DFT results

r2SCAN meta-GGA predicts that 197Au Mössbauer spectroscopy of AuRh2S4 (Fd-3m, cubic) has a nuclear quadrupole splitting of Au of 0.00 mm/s.
r2SCAN meta-GGA predicts that the 197Au Mössbauer spectrum of MgAgAuIn (F-43m) has a nuclear quadrupole splitting of Au of 0.00 mm/s.
r2SCAN meta-GGA predicts that the 197Au Mössbauer spectrum of LaYAgAu (F-43m) has a nuclear quadrupole splitting of Au of 0.00 mm/s.
r2SCAN meta-GGA gives the 197Au Mössbauer spectrum of PrAu2In (Fm-3m) a nuclear quadrupole splitting of Au of 0.00 mm/s.
r2SCAN meta-GGA gives the 197Au Mössbauer spectrum of Sr4Au (Pm-3m) a nuclear quadrupole splitting of Au of 0.00 mm/s.
r2SCAN+rVV10 gives the 197Au Mössbauer spectrum of BaSrAuSb (F-43m) a nuclear quadrupole splitting of Au of 0.00 mm/s.
r2SCAN meta-GGA predicts that the 197Au Mössbauer spectrum of Mg2PdAu (Fm-3m) has a nuclear quadrupole splitting of Au of 0.00 mm/s.
r2SCAN meta-GGA gives 197Au Mössbauer spectroscopy of AlAuMgSc (F-43m, cubic) a nuclear quadrupole splitting of Au of 0.00 mm/s.
r2SCAN meta-GGA predicts that 197Au Mössbauer spectroscopy of AuLiMgSn (F-43m, cubic) has a nuclear quadrupole splitting of Au of 0.00 mm/s.
r2SCAN meta-GGA gives 197Au Mössbauer spectroscopy of AuCdSb (F-43m, cubic) a nuclear quadrupole splitting of Au of 0.00 mm/s.
r2SCAN meta-GGA predicts that 197Au Mössbauer spectroscopy of AgAuCuGa (F-43m, cubic) has a nuclear quadrupole splitting of Au of 0.00 mm/s.
r2SCAN meta-GGA gives 197Au Mössbauer spectroscopy of AuBaSrZn (F-43m, cubic) a nuclear quadrupole splitting of Au of 0.00 mm/s.
r2SCAN meta-GGA gives 197Au Mössbauer spectroscopy of AuHf6In (Pm-3, cubic) a nuclear quadrupole splitting of Au of 0.00 mm/s.
r2SCAN meta-GGA gives 197Au Mössbauer spectroscopy of AuMn5S8 (F-43m, cubic) a nuclear quadrupole splitting of Au of 0.00 mm/s.
r2SCAN meta-GGA gives the 197Au Mössbauer spectrum of AuZr2S4 (Fd-3m) a nuclear quadrupole splitting of Au of 0.00 mm/s.
r2SCAN meta-GGA gives 197Au Mössbauer spectroscopy of AuPdScZr (F-43m, cubic) a nuclear quadrupole splitting of Au of 0.00 mm/s.
r2SCAN meta-GGA predicts that 197Au Mössbauer spectroscopy of AuCs2F6Rb (Fm-3m, cubic) has a nuclear quadrupole splitting of Au of 0.00 mm/s.
r2SCAN meta-GGA gives the 197Au Mössbauer spectrum of TbAu2In (Fm-3m) a nuclear quadrupole splitting of Au of 0.00 mm/s.
r2SCAN meta-GGA gives the 197Au Mössbauer spectrum of MgZrAu2 (Fm-3m) a nuclear quadrupole splitting of Au of 0.00 mm/s.